{"formula": "gas-phase reaction Sr(Me-amd)2 → Sr(Me-amd) + Me-amd", "case": "Me-amd: N,N'-dimethylacetamidinato", "xc": "PBE0-D3(BJ)", "d_min(Sr-N) to the leaving ligand in the reactant [Å]": 2.477, "longest Sr-N(leaving ligand) distance in the reactant geometry [Å]": 2.480, "overall Wiberg-Mayer bond order between the leaving ligand and the rest of the complex": 0.34, "atoms-in-molecules (AIM) charge on the leaving ligand in the reactant [e]": -0.82, "electronic bond dissociation energy without fragment relaxation [kJ mol⁻¹]": 409}
{"formula": "theta-Al2O3", "sg": "C2/m", "case": "F on O's site, charge 0, spin 1/2, on the O site with 3 Al at a mean 1.79 Å, about Cs symmetry, nucleus: Al with 3 O at 1.75 to 1.81 Å and 1 F at 1.97 Å, with the most spin, mean of 2 alike", "xc": "DD-PBE0 on HSE06 geometries", "remark": "this charge is never the stable one", "²⁷Al quadrupolar coupling constant [MHz]": 16.9, "∫(ρ↑ − ρ↓) dV over the atom's Voronoi cell [electrons]": 0.290}